Simulation summary

trigonal TiPt<sub>4</sub>Se<sub>5</sub>Te<sub>5</sub> (space group P3m1), P<sub>Te</sub> defect (site 2 of 5), 20% P-doped; MVS; density of states within about 0.4 eV of the Fermi energy 0.302 states/eV per atom; net spin magnetization integrated over the cell 0.085 μB; largest on-site spin moment 0.124 μB
orthorhombic NbPd<sub>2</sub> (space group Fmmm); DFT-r2SCAN; elastic-constant Debye temperature T<sub>D</sub> 279.8 K